- ordered Si0.5Ge0.5SSe in P21: N12 (remark: doubtful: it includes the strain energy of another functional's geometry) ΔH_mix relative to SiSSe (P21/c) and GeSSe (P21/c) -1.83 meV per atom